Ti3Co4Cu (R-3m); r²SCAN; avg. screening shift (Co 2p3/2) -0.18 eV